1. orthorhombic NdScO3 (Pnma), (010) slab: the study of adsorption in HSE06 (starting from r²SCAN's structures) E_ads of OH (HSE06) 1.00 eV
2. monoclinic Rh7CuGe8 (Cm), (021) slab: r²SCAN (remark: on the first side of (021), next to Rh) H2 dissociation barrier relative to the adsorbed molecule at the r2SCAN level 0.05 eV, r2SCAN dissociative adsorption energy of H2 (adjacent fragments) -0.22 eV, DFT-r2SCAN transition-state energy for bond cleavage in H2 -0.10 eV
3. hexagonal Zr3Ta2Ga3C (P63/mcm): r²SCAN phonon-limited resistivity at 300 K along the most conductive direction (r2SCAN) 48.37 micro-ohm cm, ratio of the largest to the smallest principal resistivity calculated with r2SCAN 2.29, r2SCAN electron-phonon resistivity at 77 K in the Ziman approximation 12.67 micro-ohm cm, r2SCAN relative temperature coefficient of the electron-phonon resistivity, d(ln ρ)/dT, at 300 K 0.370 % per K, Drude momentum relaxation time at T = 300 K calculated with r²SCAN 7.5 fs, r2SCAN plasma frequency 2.91 eV
4. orthorhombic Y11Ga20TiO48 (F222): PBEsol shear modulus G 83 GPa, Young's modulus 213 GPa
5. CsTi16Sb18 (Pmm2), no spin: r²SCAN+rVV10 ρ_calc 5.97 g/cm3, cohesive energy 4.24 eV/atom, electronic density of states at the Fermi level N(EF) 0.637 per eV per atom
6. hexagonal La6IrGa2 (P-62m): r²SCAN ρ_calc 7.35 g/cm3, ΔE vs. competing phases 30 meV/atom, cohesive energy 4.58 eV/atom, electronic density of states at the Fermi level N(EF) 0.71 per eV per atom
7. monoclinic Tl2WO6 (P2/c): HSE06 average volume per atom 13.2 Å³/atom
8. orthorhombic Pd2PtS (Cmcm): r²SCAN ΔHf -0.24 eV/atom